First-principles data

TaCu2Zn3 (space group P4/mmm)
functional: DFT-r2SCAN
ρ_ab (phonon-limited, 300 K): 9.220 micro-ohm cm
300 K lattice-scattering resistivity along c: 17.42 micro-ohm cm
e-ph coupling constant: 0.366
electronic MFP λ_e (T = 300 K): 10.03 nm

WTi3C4 (space group I4/mmm, tetragonal)
functional: DFT-PBEsol
ρ_ab (phonon-limited, 300 K): 18.52 micro-ohm cm
300 K lattice-scattering resistivity along c: 27.04 micro-ohm cm
e-ph coupling constant: 0.496
electronic MFP λ_e (T = 300 K): 6.166 nm

TaRhCu2 (space group I4/mmm, tetragonal)
functional: DFT-r2SCAN
ρ_ab (phonon-limited, 300 K): 33.00 micro-ohm cm
300 K lattice-scattering resistivity along c: 88.41 micro-ohm cm
e-ph coupling constant: 0.882
electronic MFP λ_e (T = 300 K): 4.459 nm

BaPdInSn2 (space group I4mm, tetragonal)
functional: DFT-r2SCAN
ρ_ab (phonon-limited, 300 K): 24.86 micro-ohm cm
300 K lattice-scattering resistivity along c: 21.83 micro-ohm cm
e-ph coupling constant: 0.331
electronic MFP λ_e (T = 300 K): 11.35 nm

TiZrSnC (space group P6_3mc, hexagonal), fixed ScZrSnC cell
functional: DFT-PBEsol
ρ_ab (phonon-limited, 300 K): 17.50 micro-ohm cm
300 K lattice-scattering resistivity along c: 56.77 micro-ohm cm
e-ph coupling constant: 0.369
electronic MFP λ_e (T = 300 K): 6.512 nm

CaMgGa2Al (space group I-4m2)
functional: DFT-r2SCAN
ρ_ab (phonon-limited, 300 K): 9.479 micro-ohm cm
300 K lattice-scattering resistivity along c: 20.50 micro-ohm cm
e-ph coupling constant: 0.225
electronic MFP λ_e (T = 300 K): 19.07 nm

RhPd (space group P-3m1)
functional: DFT-r2SCAN
ρ_ab (phonon-limited, 300 K): 15.96 micro-ohm cm
300 K lattice-scattering resistivity along c: 17.14 micro-ohm cm
e-ph coupling constant: 0.476
electronic MFP λ_e (T = 300 K): 3.914 nm

Zr2CO (space group R-3m), +0.5% uniaxial strain along [0001]
functional: DFT-PBEsol
ρ_ab (phonon-limited, 300 K): 11.81 micro-ohm cm
300 K lattice-scattering resistivity along c: 32.46 micro-ohm cm
e-ph coupling constant: 0.450
electronic MFP λ_e (T = 300 K): 7.988 nm

Ta2V3CN4 (space group P3m1, trigonal)
functional: DFT-r2SCAN
ρ_ab (phonon-limited, 300 K): 28.65 micro-ohm cm
300 K lattice-scattering resistivity along c: 337.3 micro-ohm cm
e-ph coupling constant: 0.312
electronic MFP λ_e (T = 300 K): 5.296 nm

TaCuGeSi (space group P4/nmm, tetragonal), fixed HfCuGeSi cell
functional: DFT-PBEsol
ρ_ab (phonon-limited, 300 K): 43.56 micro-ohm cm
300 K lattice-scattering resistivity along c: 111.5 micro-ohm cm
e-ph coupling constant: 0.233
electronic MFP λ_e (T = 300 K): 8.070 nm

SrLaCu2Sb2 (space group P-3m1)
functional: DFT-r2SCAN
ρ_ab (phonon-limited, 300 K): 63.56 micro-ohm cm
300 K lattice-scattering resistivity along c: 476.5 micro-ohm cm
e-ph coupling constant: 0.397
electronic MFP λ_e (T = 300 K): 3.939 nm

Nb2GaC MAX phase
functional: DFT-r2SCAN
ρ_ab (phonon-limited, 300 K): 18.68 micro-ohm cm
300 K lattice-scattering resistivity along c: 52.81 micro-ohm cm
e-ph coupling constant: 0.427
electronic MFP λ_e (T = 300 K): 5.964 nm

Zr2N (space group I4_1/amd, tetragonal)
functional: DFT-PBEsol
ρ_ab (phonon-limited, 300 K): 36.28 micro-ohm cm
300 K lattice-scattering resistivity along c: 34.59 micro-ohm cm
e-ph coupling constant: 0.332
electronic MFP λ_e (T = 300 K): 6.539 nm

Hf4SeS (space group P-6m2)
functional: DFT-r2SCAN
ρ_ab (phonon-limited, 300 K): 52.46 micro-ohm cm
300 K lattice-scattering resistivity along c: 115.6 micro-ohm cm
e-ph coupling constant: 0.320
electronic MFP λ_e (T = 300 K): 4.749 nm

Ti3WZn2 (space group P4/mmm), on the lattice of Ti3WAl2
functional: DFT-PBEsol
ρ_ab (phonon-limited, 300 K): 30.49 micro-ohm cm
300 K lattice-scattering resistivity along c: 88.02 micro-ohm cm
e-ph coupling constant: 0.395
electronic MFP λ_e (T = 300 K): 3.744 nm

Hf2CAl (space group R3m)
functional: DFT-r2SCAN
ρ_ab (phonon-limited, 300 K): 12.44 micro-ohm cm
300 K lattice-scattering resistivity along c: 137.5 micro-ohm cm
e-ph coupling constant: 0.232
electronic MFP λ_e (T = 300 K): 12.38 nm

PdCuZnAl (space group P4mm, tetragonal)
functional: DFT-r2SCAN
ρ_ab (phonon-limited, 300 K): 6.213 micro-ohm cm
300 K lattice-scattering resistivity along c: 7.076 micro-ohm cm
e-ph coupling constant: 0.344
electronic MFP λ_e (T = 300 K): 14.66 nm

Ru2CuAl3 (space group P3m1, trigonal)
functional: DFT-r2SCAN
ρ_ab (phonon-limited, 300 K): 35.75 micro-ohm cm
300 K lattice-scattering resistivity along c: 305.6 micro-ohm cm
e-ph coupling constant: 0.552
electronic MFP λ_e (T = 300 K): 4.034 nm

MgAlB4 (space group P6/mmm, hexagonal), SL with (m, n) = (1, 1)
functional: DFT-PBEsol
remark: doubtful
ρ_ab (phonon-limited, 300 K): 3.317 micro-ohm cm
300 K lattice-scattering resistivity along c: 4.841 micro-ohm cm
e-ph coupling constant: 0.250

Zr2As (space group P-62m), on the lattice of Ti2As
functional: DFT-PBEsol
ρ_ab (phonon-limited, 300 K): 85.08 micro-ohm cm
300 K lattice-scattering resistivity along c: 117.7 micro-ohm cm
e-ph coupling constant: 0.798
electronic MFP λ_e (T = 300 K): 3.358 nm

Mo2Ru4CuAl (space group R-3m)
functional: DFT-r2SCAN
ρ_ab (phonon-limited, 300 K): 35.27 micro-ohm cm
300 K lattice-scattering resistivity along c: 32.39 micro-ohm cm
e-ph coupling constant: 0.212
electronic MFP λ_e (T = 300 K): 9.646 nm

Ca4GeAs (space group P4/mmm), on the lattice of Ca4SnAs
functional: DFT-PBEsol
ρ_ab (phonon-limited, 300 K): 41.47 micro-ohm cm
300 K lattice-scattering resistivity along c: 36.29 micro-ohm cm
e-ph coupling constant: 0.205
electronic MFP λ_e (T = 300 K): 8.121 nm

In2GaTe3 (space group P-3m1, trigonal), biaxially strained by -1% in the (0001) plane
functional: DFT-r2SCAN
ρ_ab (phonon-limited, 300 K): 32.47 micro-ohm cm
300 K lattice-scattering resistivity along c: 30.63 micro-ohm cm
e-ph coupling constant: 0.725
electronic MFP λ_e (T = 300 K): 5.076 nm

MoAl2 (space group P4/mmm, tetragonal)
functional: DFT-PBEsol
ρ_ab (phonon-limited, 300 K): 18.50 micro-ohm cm
300 K lattice-scattering resistivity along c: 24.44 micro-ohm cm
e-ph coupling constant: 0.294
electronic MFP λ_e (T = 300 K): 8.130 nm
experimental value: MoAl2 (phase not stated): resistivity = 241 μΩ cm (293 K)